Task: estimate the PBEsol+DMFT at 600 K, paramagnetic result for Fe3O4 in Imma, orthorhombic (remark: probably too wide).
Answer: gap of the paramagnet by DMFT 3.37 eV